Within r2SCAN+rVV10, a surface Ir atom (bonded to 9 Ir, and to Mo of the adsorbate; 0.2 Å above the adsorbate-free surface's top heavy atom; one of 2 alike) beside the adsorbed product of the step MoCl4* → MoCl3* + Cl* (earlier: MoCl5 dissociates at its bond to Cl) on clean (111) surface of iridium (at a coverage of 0.98/nm²) (remark: the product may have lower forms) is found to have a smallest bonded Ir–Ir distance of 2.63 angstrom, a d_max(Ir–Ir) of 2.90 angstrom and an Ir–Mo bond length to the adsorbate of 2.41 angstrom.
Within r2SCAN+rVV10, SiMe3(NHSiMe3) adsorbed on bare rutile TiO2(110) (adsorbed as the whole molecule, 0.87 per square nanometre) is found to have an adsorbate net charge from Bader analysis of 0.13 e and an E_vac(after adsorption) − E_vac(before adsorption) of -1.03 eV.
An N atom (bonded to 2 C, and to Al of the surface) of intact adsorbed pyridine on (0001) surface of AlN with three fluorine atoms for every four outermost aluminum atoms (at a coverage of 1.00/nm²) was studied in r2SCAN ΔSCF on r2SCAN+rVV10 geometries (remark: its lab check passed, but had no case like this; the slab has an unscreened polarization field; a bond of the surface opens), where its relaxation contribution to the N 1s chemical shift with respect to the substrate peak equals 0.64 eV.
Sb_S in free-standing monolayer 1T-ZrS2 was studied in r2SCAN+rVV10 + spin-orbit coupling (remark: such values missed their lab check), where its E(0/1-) - E_VBM equals 1.07 eV, its E_CBM - E(0/1-) equals 0.42 eV and its Fermi-level position of the 0/-1 charge-state transition, with the vacuum level as zero equals -5.68 eV.
Within DD-r2SCAN, a substitutional P impurity at the Si site in zirconium silicate (ZrSiO4) (I41/amd) (spin magnetic moments of 1 and 0 μB in charge states 0 and -1, respectively, metastable in charge state 0) (remark: one charge is never the lowest (negative U); it has rearranged away from the named sites; a lower electronic state was found; one vibration describes it poorly; such barriers missed their lab check, and real ones can be far lower) is found to have a height of the crossing point above the initial-state minimum in the configuration coordinate diagram, electron capture at q = 0 of 0.00 eV, a Marcus-theory energy barrier to electron capture, initial charge 0 of 0.01 eV, a classical barrier to hole trapping by the defect in charge state -1, from configuration-coordinate curves of 2.33 eV and a Marcus-theory energy barrier to hole capture, initial charge -1 of 0.73 eV.
The recoil ejection of HfF from the surface of fluorinated monoclinic HfO2(001), with 7.6 bridging F per nm², then modified (added HF: 0.9 per nm²) (HfF kicked collectively along the outward normal, 4 Hf–O + 2 Hf–F bonds to the surface, Hf depth 1.74 Å below the top atom, cell area 1.06 nm², 0 K) was studied in r2SCAN (remark: not checked against measurements), where its unrelaxed removal energy of neutral HfF (all atoms fixed) equals 20.76 eV.
An In atom (bonded to 6 O; 3.21 Å from the defect) at an O vacancy with one H 2.4 Å away (charge -1; as H on metal; the missing O was bonded to 1 In and 3 Zn; the metals nearest to the vacant site are In at 1.7 Å, Zn at 1.8 Å, Zn at 2.0 Å, Zn at 2.3 Å and In at 3.3 Å) in amorphous In-Zn oxide (In:Zn = 1:3) was studied in r2SCAN (remark: such values missed their lab check, which had only other elements; a learned potential made the glass; it may ionize in a larger cell; metals trap two of the electrons, and in HSE06 such forms are almost never as stable as charge +1), where its ¹¹⁵In NQCC (C_Q) equals -194 MHz and its EFG asymmetry parameter η equals 0.86.
Within HSE06, Pt on Si's site next to Sb on Si's site in diamond cubic Si (Fd-3m) (charge 0, spin 1/2, about Cs symmetry, nucleus: Si with 4 Si at 2.35 to 2.37 Å, 3.85 Å from the atom with the most spin, mean of 2 alike) (remark: the isotropic part lacks core polarization) is found to have an eigenvalue of A(²⁹Si) closest to zero of -32.7 MHz, a ²⁹Si A-tensor principal component of second-largest magnitude of -34.2 MHz and a silicon-29 hyperfine interaction along the principal axis of strongest coupling of -48.2 MHz.
Within r2SCAN+rVV10, a freestanding Hf0.5Zr0.5O2 membrane with (101) faces and 6 cation layers, derived from the tetragonal P42/nmc polymorph (indexed on a 3.6 × 3.6 × 5.2 Å cell, Hf and Zr in alternate planes, with 2 H2O taken up on each face, doped with 1 Sr for Hf and 1 O vacancy per 45 Å² cell, dopants in the middle layers) (remark: not checked against measurements; sensitive to the arrangement of H; the k-mesh can miss a band edge) is found to have an ionization energy of the face with the higher pre-doping vacuum level of 6.96 eV, an E_vac − E_VBM at the face with the lower vacuum level before doping of 6.73 eV, an EA of the face with the higher vacuum level before doping of 2.43 eV, an EA, face with the lower undoped vacuum level of 2.20 eV and a theoretical band gap E_g (counting any surface states) of 4.53 eV.
Within rev-vdW-DF2 with HSE06 band edges, interstitial Au in ordered ZnSe0.25S0.75 (P-43m) (atomically ordered alloy, each species in equilibrium with its pure elemental phase) (remark: a lower state may be missing; not checked against measurements) is found to have a formation energy (E_F = E_g/2) of 2.52 eV and a defect charge state q (E_F at midgap) of 1 e.
Within rev-vdW-DF2, an ordered monolayer of the carboxylic acid C7HF5O2 (R-COOH → RCOO* + ½ H2, R = pentafluorophenyl) on pristine TiN(100) (areal density 2.8 nm⁻², 1-molecule supercell) is found to have an avg. no. of bonds to substrate of 2 per molecule and an average O–Ti bond length (molecule–surface) of 2.09 angstrom.
near-interface Si dangling bond (back bonds: 2 Si, 1 O) in HfSiO4 on Si(001) (0.6 Å into the Si from interface 2, the lower (001) face of Si against HfSiO4, total charge 0, reaction: Si-H + H2O → Si-OH + H2) was studied in r2SCAN+rVV10 (remark: one path at one site in one model; not checked against measurements), where its E(initial) w.r.t. isolated passivated site (q = 0) + gas-phase H2O equals -1.00 eV, its energy of the activated complex (ref. charge-neutral passivated site alone and free H2O) equals 0.53 eV and its ΔE of the final state (reference: passivated site alone at q = 0 and free H2O) equals -0.83 eV.
MoO2Cl2(ads) → MoOCl2(ads) + O(ads) on Mo(321) at a Cl precoverage of 7.2 nm⁻² (slab cell with a surface area of 1.11 nm²) was studied in harmonic transition-state theory on optB88-vdW//rev-vdW-DF2 (remark: the same calculation in rev-vdW-DF2 missed its lab check on clean surfaces' barriers; the layer rearranges into a higher form than its reference, and a lower one may exist; may be too fast, as any rise to the separated fragments isn't counted), where its log10 of the forward rate constant in s⁻¹ at 200 °C equals 7.7, its log10 of the forward rate constant in s⁻¹ at 300 °C equals 8.6, its log10 of the forward rate constant in s⁻¹ at 400 °C equals 9.3 and its log10 of the reactive sticking probability at 300 °C, assuming no blocking by the layer equals 0.0.
C on O's site next to Ga on In's site in bixbyite In2O3 (Ia-3) (charge +4, C1 symmetry, local vibrational mode: the highest of 3 found about its light atoms, an asymmetric O-C-O stretch) was studied in HSE06 at r2SCAN's lattice (remark: its lab check passed, but had no case like this; the defect has a further local mode, which wasn't calculated), where its harmonic frequency ω equals 1525 cm⁻¹.
Within RPBE//rev-vdW-DF2, Si3H8 at Ni-terminated Ni2Si(100) (δ phase, b < a < c axis convention) precovered by 2.9 PF3 per nm² (slab cell with a surface area of 1.05 nm²) (remark: the same calculation in rev-vdW-DF2 missed its lab check on clean surfaces; the layer rearranges into a higher form than its reference, and a lower one may exist; an adsorbate has partly split; it may split as it lands) is found to have an adsorption energy, with more negative values meaning stronger binding of -1.20 eV and an E_ads − E_ads(clean surface), positive if weaker of 1.02 eV.
Ta diffusion along the coincidence interface of Mo(001) with TiN(001) (8:9 lattice match, 45° rotation, strains of -0.7% and -0.7% in TiN) was studied in r2SCAN (remark: this method missed its lab check; an idealized interface), where its energy of the segregated solute minus that at its most stable site in bulk Mo equals -0.36 eV.